Calculated properties

ilmenite-type ZnSnO3 (R-3), -1% uniaxial strain along [0001] by DFT-PBEsol => average electron effective mass 0.19 m_e
K$_2$SeCl$_2$Br$_4$ (I4/m, No. 87) by hybrid DFT (HSE06) => average electron effective mass 0.55 m_e
TiSHCl (R3m, No. 160), -0.8% biaxial strain in the (0001) plane by HSE06+D3 => average electron effective mass 1.50 m_e
C16H4Cl4N4 (P-1) by r2SCAN+D3(BJ)-ATM (remark: doubtful) => average electron effective mass 4.59 m_e
MgCu$_2$SiSSe$_3$ (P1, No. 1), P1 order with 50% unlike pairs by DFT-PBEsol => average electron effective mass 0.13 m_e
K$_2$GeBr$_3$Cl$_2$I (Cm, No. 8) by DFT-PBEsol => average electron effective mass 0.57 m_e
WSSe (P-6m2), +1% biaxial strain in the (0001) plane, other dimensions held by GFN1-xTB (tight binding) (remark: doubtful: it relaxed to a cell whose proportions differ from the given one's by over 8%) => average electron effective mass 0.56 m_e
In2AlPAs2 (P3m1) by hybrid DFT (HSE06) => average electron effective mass 0.08 m_e
CsLiZrF$_6$ (P312, No. 149), +1.5% biaxial strain in the (0001) plane by hybrid DFT (HSE06) (remark: doubtful) => average electron effective mass 1.52 m_e
Li$_5$PS (P4/mmm, No. 123) by DFT (r2SCAN) => average electron effective mass 0.51 m_e
Mg8SnSi3O16 (Pm) by DFT (r2SCAN) => average electron effective mass 0.58 m_e
C2H6N4S2 (P21/c) by r2SCAN+D3(BJ) => average electron effective mass 3.47 m_e
CdBi$_2$S$_4$ (R-3m, No. 166), +1.5% uniaxial strain along [1-100] by r2SCAN+rVV10 => average electron effective mass 0.24 m_e
Na$_4$SeO$_5$ (I4, No. 79), on the lattice of Na4TeO5 by DFT (LDA) => average electron effective mass 0.48 m_e
Cs$_2$PdSe$_2$ (Immm, No. 71) by DFT (LDA) => average electron effective mass 0.85 m_e
B7As3Sb4 (R3) by DFT (r2SCAN) => average electron effective mass 0.29 m_e
R-niobium pentoxide, -1.2% uniaxial strain along [001] by DFT-PBEsol => average electron effective mass 0.54 m_e; vs experiment: Nb2O5 (α): electron mass 4 m_e (oxygen-deficient, n-type, Seebeck effect)
C$_{16}$H$_{10}$ZnN$_4$O$_2$ (P-1, No. 2), +2.4% uniaxial strain along [100], other dimensions held by r2SCAN+D3(BJ) (remark: doubtful) => average electron effective mass 5.74 m_e
LaPS (Pnma), -1.5% uniaxial strain along [100] by DFT (r2SCAN) => average electron effective mass 0.35 m_e
Au$_2$Al$_2$GeO$_6$ (C2/m, No. 12) by DFT (LDA) => average electron effective mass 0.60 m_e
ordered Cd$_{0.5}$Zn$_{0.5}$Te (Pna2$_1$, No. 33), -3.6% uniaxial strain along [001], other dimensions held by mBJ => average electron effective mass 0.19 m_e
GaAlP2 (P3m1) by HISS => average electron effective mass 0.34 m_e
Mn$_2$GeBr$_6$ (C2/m, No. 12) by r2SCAN+rVV10 (remark: doubtful) => average electron effective mass 1.46 m_e
C$_2$H$_6$Se$_6$ (P2$_1$/c, No. 14) by HSE06+D3 => average electron effective mass 1.79 m_e